DFT results

Formula  System  Method  Remark  Result
bare W(110) surface  reaction [S]* + SiH(NMe2)3 → NMe2* + [S]SiH(NMe2)2* (SiH(NMe2)3 = tris(dimethylamino)silane) at a full inhibitor layer of butanethiol (bound by BuSH → C4H9* + S* + ½ H2; 2.7 per nm²), 1.48 nm² supercell  r2SCAN+rVV10  not checked against measurements  final-state energy with products adsorbed, relative to reactants at infinite separation 1.04 eV
rutile TiO2  (111) film strained 25% of the way to the lattice of MoO2, space group C2/c, the ideal rutile cell's axes a ≤ b  PBEsol on r2SCAN+rVV10 geometries  not checked against measurements  a-axis Born effective charge averaged over the Ti atoms 6.05 e; mean Ti BEC along b 6.05 e; avg. Ti Born effective charge (BEC, cc component) 7.58 e; a-axis Born effective charge averaged over the O atoms -3.02 e; mean O BEC along b -3.02 e; avg. O Born effective charge (BEC, cc component) -3.79 e
AlN(0001) with θ(NH2) = 0.75 and θ(NH3) = 0.25 per top-layer Al atom  reaction N-H* + Hf(MeCp)2Me2 → N-Hf(MeCp)2Me* + CH4 (with that N pulled off the surface in the product's settled form, so that the unit has no bond to the surface; Hf(MeCp)2Me2 = dimethylbis(methylcyclopentadienyl)hafnium), at a gas pressure of 10 Pa, in a 1.00 nm² simulation cell  transition-state theory on HSE06-D3(BJ)//r2SCAN+rVV10  r2SCAN+rVV10 missed its lab check on sticking probabilities; the polar slab has an unscreened field; the saddle covers only part of the step  Arrhenius activation energy at 250 °C, relative to the adsorbed state 2.16 eV; log10 of the rate constant from the adsorbed state in s⁻¹ at 250 °C -9.3; log10 γ (γ = reaction probability per collision) at 250 °C -20.0
a free-standing (001) film of 12 cation layers cut from polar orthorhombic (Pca21) Hf0.5Zr0.5O2  polar axis c, Hf and Zr in alternate planes, with 1 × (OH⁻ added on the positive face and H⁺ added on the negative face) per 26 Å² cell  one-shot HSE06 on r2SCAN+rVV10 orbitals and geometries  not checked against measurements; rough, as the bare film leaves this phase  reaction energy relative to the bare film per pair of charges added to the surfaces, with uptake of H2O (negative if favorable) -0.894 eV